First-principles data

compound	space group	system	functional	remark	result
W₂OF₈	C2/m	(001) in-plane biaxial strain of +2.4%	HSE	-	computed lowest direct band-gap energy E_dir 1.195 eV
Zr₃Al	P6₃/mmc	-	LDA	-	density of states N(E) averaged over approximately E_F ± 0.2 eV 0.880 states/eV per atom
AlIn₄N₅	Imm2	-	MS-PBEl	doubtful: the gap is so narrow that the bands may be crossed or inverted	computed band gap E_g 0.07 eV
PdLaSi	I4₁md	+2.25% uniaxial deformation along [110]	GGA-PBEsol	without LO-TO splitting	maximum zone-center phonon frequency (no LO-TO splitting) 321 cm-1